DFT results

At the r2SCAN on r2SCAN+rVV10 geometries level, a Zr atom (in C8H25N4Zr; bonded to 4 N, and to 2 O of the surface) of reacted Zr(NMe2)4 (turned into C8H25N4Zr (with H from the slab, on O)) on amorphous Al$_{2}$O$_{3}$ with a surface OH density of 7.2 nm⁻² (at a coverage of 0.45/nm²) (remark: one small patch, and a learned potential made the glass; the surface is metastable, as it has a lower form; other products may be lower) shows a Zr Bader charge (ground state) of 2.47 e, a Bader charge on Zr in the core-hole state, including the charge of the hole of 2.40 e and a core-hole-induced increase in the adsorbate's Bader electron count (overestimates CT) of 0.20.
According to r2SCAN, a Zr atom (bonded to 7 O at 2.06 to 2.71 Å and 1 N at 2.07 Å; bonded to the added N; 5.3 Å into the orthorhombic Hf0.5Zr0.5O2 from the electrode's outer plane that the polarization points towards) at N on O's site (4.0 Å into the orthorhombic Hf0.5Zr0.5O2 from the electrode's outer plane that the polarization points towards) in a stack of orthorhombic Hf0.5Zr0.5O2 between TiN(111) electrodes with 5.6 more O per nm² (remark: one small model of the interface; the oxide has a head-to-head domain wall) has a Zr Bader charge (ground state) of 2.50 e.